Calculated properties

In<sub>4</sub>ISe<sub>2</sub>S [Cm], 1 GPa / rev-vdW-DF2 / lattice parameter a: 11.21 angstrom / cell length b: 7.072 angstrom / unit-cell parameter c: 8.014 angstrom / ρ: 5.705 g/cc / nearest-neighbor distance averaged over all atoms: 2.820 angstrom / minimum first-shell coordination distance d<sub>min</sub> of Se: 2.672 angstrom
ZrHfSr<sub>2</sub>O<sub>6</sub> [P4/mmm], 4 GPa / PBEsol / mean atomic volume: 13.6 Å3/atom